Computed values

ZrAl2 (P6/mmm), -4.5% uniaxial strain along [1-100]
functional: AM05
volume: 17 Å³ per atom

Ac1 K1 Se1 Te1 (R3m, #160)
functional: PET-OMat-S (machine-learned potential)
volume: 39 Å³ per atom

FrRb2TaO4 (I-42m)
functional: DFT-LDA
remark: doubtful
hole mass (harmonic mean over directions): 5.174 m_e

ZrFe4Au (F-43m)
functional: hybrid DFT (HSE06)
energy of formation: -0.1 eV per atom